bare Al(111), F atom (bonded to Al of the surface; one of 2 alike) of reacted XeF2 (split into Xe (with no bond to the surface) and 2 × F (on Al)), coverage 0.91 per nm² by PBEsol ΔSCF on r2SCAN+rVV10 geometries (remark: its lab check passed, but had no case like this; other products may be lower) => F 1s core-level binding energy relative to E_F (calibrated against one experimental peak) 683.91 eV
a Ga dangling bond (backed by three As) near the interface of Al2O3 on In0.5Ga0.5As(110), 1.2 Å into the In0.5Ga0.5As from interface 1, the upper (110) face of In0.5Ga0.5As against Al2O3, total charge 0, reaction: Ga• + H2 → Ga-H + H by LC-ωPBE (remark: one path at one site in one model; not checked against measurements) => asymptotic reaction energy (separated reactants to separated products) 1.32 eV
CdTe (F-43m) with Br on 6.25% of the Te sites (9.0×10²⁰ cm⁻³), periodic array of neutral dopants, at the undoped r2SCAN+rVV10 lattice, no spin-orbit coupling by DFT (r2SCAN) (remark: not checked against measurements) => penetration of the Fermi level into the rigid conduction band of the undoped host filled with as many electrons 1.141 eV, DOS(E_F) of the pristine host under equivalent rigid-band electron doping 5.1e+21 per eV per cm³
baddeleyite (O₂Zr), C substitutional on O complexed with a C substitutional on O, charge +1, spin 1/2, on the O site with 3 Zr at a mean 2.09 Å and the O site with 3 Zr at a mean 2.09 Å, about C1 symmetry, nucleus: Zr with 6 O at 2.06 to 2.22 Å and 1 C at 2.38 Å, 2.38 Å from the atom with the most spin by PBEsol on HSE06 geometries (remark: hardly checked against measurements for such a metal; the orbital term is left out, and may be large; the isotropic part lacks core polarization) => ⁹¹Zr dipolar hyperfine term T (A∥ = a_iso + 2T) -2.75 MHz